| formula | space group | case | theory | lattice constant a [Å] | lattice constant c [Å] | density [g/cm³] | mean distance to the nearest neighbour [Å] | shortest distance from C to its first shell of neighbours [Å] | longest distance from C to its first shell of neighbours [Å] |
|---|---|---|---|---|---|---|---|---|---|
| Ti₅C₂N₃ | I4/mmm | ε_biax = -1% in the (110) plane | DFT (PBEsol) | 2.988 | 20.98 | 5.414 | 2.093 | 2.088 | 2.128 |